Calculated properties

When CaMgAg2Au3 (C2) is calculated with N12, the formation energy is -0.4 eV/atom.
We ran r²SCAN on monoclinic Sr3V2O8 (strontium vanadium oxide) (No. 5) (remark: doubtful: it includes the strain energy of another functional's geometry) and found that its formation energy is -3.2 eV/atom.
When orthorhombic Zn2CrS4 (zinc chromium sulfide) (No. 40) is calculated with r2SCAN+rVV10 (remark: doubtful: it includes the strain energy of another functional's geometry), the formation energy is -0.6 eV/atom.
When orthorhombic LaInHgTe3 (lanthanum indium mercury telluride) (No. 63) is calculated with PBEsol, the formation energy is -0.7 eV/atom.